DFT results

[SevenNet-l3i5 (machine-learned potential)] monoclinic PtPd6Au2 [C2/m, #12], V_Au^0, 36-atom supercell, referenced to the pure elements: formation enthalpy = 1.19 eV
[optB86b-vdW] Ti4AuAsN2 [P-6m2], Ge substituting for As, 1 in 4 (remark: doubtful: it includes the strain energy of another functional's geometry): substitution energy E_sub = 0.52 eV
[rMS-RPBEl] monoclinic W3Ag2(110) surface [C2/m, #12], d_slab = 8.4 Å (remark: doubtful: it includes the strain energy of another functional's geometry): E_surf = 2.10 J/m2
[BEEF-vdW] In4AlSb5 [F222]: calculated E_LUMO − E_HOMO = 0.000 eV
[PBEsol] hexagonal BaMgCu2(11-20) surface [P63/mmc, #194], d_slab = 9.0 Å: vacuum work function = 3.03 eV
[PBEsol] cubic Ta6PdPt [Pm-3, #200]: E_f = -0.30 eV/atom
[HSE06] monoclinic Ag9Cu3Sn4 [Pm, #6], H_i^0, 32-atom supercell, referenced to the pure elements (remark: doubtful: it includes the strain energy of another functional's geometry): formation enthalpy = 0.85 eV
[rVV10] monoclinic HfPt4S4Se6 [C2/m, #12], 2D sheet, 1-layer: E_f = -0.51 eV/atom
[r2SCAN] orthorhombic ZrSi2C3 [Pmm2, #25], V_C^0 (site 3 of 4), 48-atom supercell, referenced to the pure elements: formation enthalpy = 0.15 eV
[PBEsol] tetragonal Mg2AgGeTe4 [I-42m, #121], Ga_Ge, 1-in-5 replacement: substitution energy E_sub = -1.18 eV
[r2SCAN] CaPd3Au [Imma]: cell length a = 5.287 Å, length of lattice vector b = 7.447 Å, unit-cell edge length c = 9.490 Å
[PET-MAD-S 1.6+D3(BJ) (machine-learned potential)] monoclinic InSeF [C2/m, #12]: bulk elastic modulus = 28 GPa
[HSE06] perovskite CaNbO3(100) surface, d_slab = 8.5 Å: vacuum work function = 2.78 eV
[LDA] trigonal ordered W0.5Mo0.5AlN2(11-20) surface [P3m1, #156], d_slab = 7.5 Å (remark: doubtful: it includes the strain energy of another functional's geometry): E_surf = 1.95 J/m2
[HSEsol] hexagonal Y3CBi(10-10) surface [P63/mmc, #194], d_slab = 17.5 Å: density of states N(E) averaged over approximately EF ± 0.2 eV = 0.723 states/eV per atom
[rVV10] triclinic Ta2TiPt2Se10 [P1, #1], Se_i^0, 30-atom supercell, referenced to the pure elements: formation enthalpy = 1.74 eV
[HSE06] β-AgAlO2, S_O (3-fold site), 1-in-16 replacement: calculated largest gap near EF = 1.893 eV, calculated E_LUMO − E_HOMO = 1.893 eV; vs experiment: undoped AgAlO2 (orthorhombic β, Pna21): band gap 2.95 eV
[r2SCAN] MnNiSn [F-43m], (110) surface, 4.1 Å film: magnetization M = 1.46 μ_B/atom
[HSE06+D3] monoclinic ordered Hf0.5Zr0.25Ti0.25Se2 [C2/m, #12]: V/N = 25.6 Å3/atom
[r2SCAN+rVV10] orthorhombic FeAs2O [Pmc21, #26], V_As^0 (4-fold site), supercell of 32 atoms: net spin magnetisation per cell = 1 μ_B, highest spin moment of any atom = 3.254 μ_B
[PBEsol] Ca2Zn3Ge [Pmc21], (110) surface, 11.4 Å film: density of states N(E) averaged over approximately EF ± 0.2 eV = 0.470 states/eV per atom
[TM] K2AlF6, (10-10) film, about 10 Å thick (on the ordered crystal's own axes), with Cs for the outermost K: vacuum work function = 6.47 eV
[HSE06] ZrCu4Zn [F-43m], neutral Zr vacancy, 24-atom cell, from the pure elements (remark: doubtful: it includes the strain energy of another functional's geometry): formation enthalpy = 2.33 eV
[PBEsol] monoclinic ordered Rb0.4Na0.6Br [C2/m, #12], V_Rb^0, supercell of 30 atoms: net spin magnetisation per cell = 0.980 μ_B, highest spin moment of any atom = 0.111 μ_B
[HSE06] rhombohedral PbCd5Se6 [R3, #146]: calculated largest gap near EF = 1.315 eV, calculated E_LUMO − E_HOMO = 1.315 eV
[r2SCAN] ZrIrGa2 [Cmcm], Mo substituting for Zr, 1 in 8: density of states N(E) averaged over approximately EF ± 0.4 eV = 0.362 states/eV per atom
[PBEsol] tetragonal CaPt2AlGe [P4/nmm, #129], Pb_Al, doped with 10% lead: density of states N(E) averaged over approximately EF ± 0.4 eV = 0.536 states/eV per atom
[r2SCAN+rVV10] tetragonal Ru2PtNiAl4 [P4mm, #99], Pd_Ru (14-fold site), 1-in-8 replacement (remark: doubtful): substitution energy E_sub = -0.59 eV
[r2SCAN+D3(BJ)] β-Sr2SiO4 [P21/c]: calculated largest gap near EF = 5.499 eV, calculated E_LUMO − E_HOMO = 5.499 eV
[HSE03] Ti2AlC MAX phase [P63/mmc, #194], S_C, 1-in-8 replacement: density of states N(E) averaged over approximately EF ± 0.4 eV = 0.351 states/eV per atom
[r2SCAN] Co2Sb3 [R-3c], (10-11) surface, 7.9 Å film: vacuum work function = 4.68 eV
[SOGGA] tetragonal UFe2Si2 [I4/mmm, #139]: V/N = 13.8 Å3/atom